Crystal	Symmetry	Theory	Exfoliation energy without layer relaxation [meV Å⁻²]	d_interlayer (bulk) [Å]	min. interlayer contact length [Å]
Cs(NH3)2Cl	C2/c	r2SCAN+rVV10	23.0	6.32	2.33
Na2Sb5O3(SCN)2F9	P-1, triclinic	r2SCAN+rVV10	28.0	12.40	3.38